{"compound": "Ca₃Pt₆PdB₂", "space_group": "C2/m, monoclinic", "system": "Al atom occupying a Pt lattice site, 1 in 18", "method": "HISS", "electronic DOS in a window of about ±0.4 eV centered on the Fermi energy [states/eV per atom]": 0.220}
{"compound": "β-BiTaO₄", "system": "Ni atom occupying a Bi lattice site (site 2 of 2), 25% Ni", "method": "TASK", "total magnetic moment per cell [Bohr magnetons]": 0.997, "largest local magnetic moment (spin contribution) [Bohr magnetons]": 0.811}
{"compound": "ZrCuAl", "space_group": "P-62m", "method": "PET-OMat-S (machine-learned potential)", "heat of formation [eV per atom]": -0.4}
{"compound": "Ca₄IrCu", "space_group": "C2/c, monoclinic", "system": "(001) facet, 8.0 Å film", "method": "r2SCAN+D3(BJ)-ATM+SOC", "electronic DOS in a window of about ±0.2 eV centered on the Fermi energy [states/eV per atom]": 0.726}
{"compound": "PbCN₂", "space_group": "Pnma, orthorhombic", "system": "two-dimensional crystal, 1 layer", "method": "HSE06 hybrid DFT", "conduction band minimum below the vacuum level [eV]": 1.9}
{"compound": "Ni₈N", "space_group": "Fm3̄m, cubic", "system": "(111) facet, 4.1 Å film", "method": "HISS", "remark": "doubtful: this k-mesh is coarse for a metal", "work function φ [eV]": 4.4}
{"compound": "tetragonal MnN", "system": "Ni atom occupying a Mn lattice site, 1 in 16", "method": "HSEsol", "largest local magnetic moment (spin contribution) [Bohr magnetons]": 3.692}
{"compound": "TiCu2Al", "space_group": "Fm-3m", "system": "Si substituting for Al, 1 in 8", "method": "r2SCAN meta-GGA", "a [Å]": 5.969, "⟨d⟩ from the doped site to its 8 NNs [Å]": 2.555, "per-atom volume change ΔV/V_0 [%]": -0.598}
{"compound": "Ba4ZnO", "space_group": "Cmcm", "method": "r2SCAN meta-GGA", "electronic DOS in a window of about ±0.4 eV centered on the Fermi energy [states/eV per atom]": 0.911}
{"compound": "HfPt4S4Se6", "space_group": "Cm", "system": "sheet, 1 layer", "method": "r2SCAN+D3(BJ)", "cleavage energy E_cl [J m⁻²]": 0.4}
{"compound": "HfNb₂MoC₄", "space_group": "C2/m, monoclinic", "method": "MACE-MPA-0 (machine-learned potential)", "remark": "without LO-TO splitting", "top zone-centre optical mode [cm⁻¹]": 667}
{"compound": "Pt₉Ag₂Au₄", "space_group": "P1̄, triclinic", "method": "PET-OMAD-S (machine-learned potential)", "cell volume per atom [Å³/atom]": 16}
{"compound": "Co₂NiPtCu₆", "space_group": "Pm, monoclinic", "method": "PET-OMat-S (machine-learned potential)", "cell volume per atom [Å³/atom]": 12}
{"compound": "Sc₃CP", "space_group": "Cmcm, orthorhombic", "system": "(110) facet, 6.6 Å film", "method": "PET-OMAD-S (machine-learned potential)", "E_surf [J m⁻²]": 1.7}
{"compound": "TeAsCl", "space_group": "P3m1, trigonal", "system": "two-dimensional crystal, 2 layers", "method": "rVV10", "remark": "doubtful", "conduction band minimum below the vacuum level [eV]": 3.8}
{"compound": "ordered Ga₂.₅Al₀.₅N₂As", "space_group": "Cm, monoclinic", "system": "P atom occupying a N lattice site (site 2 of 4), 1 in 12", "method": "HSE06 hybrid DFT", "remark": "doubtful: it includes the strain energy of another functional's geometry", "ΔE_sub [eV]": -0.4}
{"compound": "Ag₄Zn₅", "space_group": "I4/mmm, tetragonal", "system": "In atom occupying a Zn lattice site (next to 4 Ag and 8 Zn), 1 in 15", "method": "PET-OMat-S (machine-learned potential)", "ΔE_sub [eV]": 0.5}
{"compound": "CoPd₂Ni", "space_group": "Cmmm, orthorhombic", "system": "Pt atom occupying a Ni lattice site, 1 in 8", "method": "r2SCAN meta-GGA", "remark": "doubtful: the cell isn't fully relaxed", "electronic DOS in a window of about ±0.4 eV centered on the Fermi energy [states/eV per atom]": 0.869, "spin polarisation near the Fermi level [%]": -65.85, "total magnetic moment per cell [Bohr magnetons]": 28.29, "largest local magnetic moment (spin contribution) [Bohr magnetons]": 2.238}
{"compound": "TaTi4Tl3", "space_group": "Cmmm", "method": "DFT (PBEsol)", "mean Ta–neighbor distance (12 nearest neighbors) [Å]": 3.009}
{"compound": "Ag₃AsSe₄", "space_group": "Pmn2₁, orthorhombic", "system": "(100) facet, 15.9 Å film", "method": "DFT (PBEsol)", "E_surf [J m⁻²]": 0.2}
{"compound": "CdZn3S3Te", "space_group": "Cm", "system": "(010) surface, 5.9 Å film", "method": "r2SCAN meta-GGA", "E_surf [J m⁻²]": 0.3}
{"compound": "IrCo₇Ni₂", "space_group": "C2/m, monoclinic", "system": "(100) facet, 6.2 Å film", "method": "r2SCAN meta-GGA", "total magnetic moment per atom [Bohr magnetons per atom]": 1.5}
{"compound": "CaMgTl2Al", "space_group": "F222", "method": "r2SCAN meta-GGA", "cell volume per atom [Å³/atom]": 25}
{"compound": "ordered Sr₀.₅Ca₀.₅AuSn", "space_group": "P3̄m1, trigonal", "system": "(112̄0) facet, 4.8 Å film", "method": "DFT (PBEsol)", "work function φ [eV]": 3.5}
{"compound": "A15 Nb₃Te", "system": "Na atom occupying a Nb lattice site, 1 in 24", "method": "PET-OMat-S (machine-learned potential)", "ΔE_sub [eV]": 1.8}
{"compound": "Ca₂Cr₃O₈", "space_group": "C2/m, monoclinic", "system": "(110) facet, 5.1 Å film", "method": "HSE06 hybrid DFT", "remark": "doubtful: the run may have ended in a false, metastable or unconverged electronic or spin state", "electronic DOS in a window of about ±0.2 eV centered on the Fermi energy [states/eV per atom]": 0.250}
{"compound": "MnFe₅Al₆", "space_group": "Cmmm, orthorhombic", "system": "(010) facet, 12.1 Å film", "method": "DFT (PBEsol)", "calculated band gap E_g [eV]": 0.0}
{"compound": "YScB₄", "space_group": "P6/mmm, hexagonal", "system": "neutral C interstitial defect, 24-atom cell, from the pure elements", "method": "r2SCAN meta-GGA", "formation enthalpy [eV]": 2.3}
{"compound": "ScTiSnN", "space_group": "P3̄m1, trigonal", "system": "neutral missing Sc atom, 32-atom cell", "method": "DFT (PBEsol)", "electronic DOS in a window of about ±0.4 eV centered on the Fermi energy [states/eV per atom]": 0.548}
{"compound": "Nb₂S", "space_group": "C2/m, monoclinic", "system": "(100) facet, 6.8 Å film", "method": "DFT (PBEsol)", "work function φ [eV]": 3.9}
{"compound": "HfAu₅", "space_group": "C2/m, monoclinic", "system": "(100) facet, 13.2 Å film", "method": "MACE-MPA-0 (machine-learned potential)", "E_surf [J m⁻²]": 0.9}
{"compound": "LiBa2AlS4", "space_group": "P21/m", "system": "Cl substituting for S (site 1 of 3), 1 in 16", "method": "HSE06 hybrid DFT", "calculated largest energy gap near the Fermi level [eV]": 3.247, "calculated occupied-unoccupied gap [eV]": 0.000}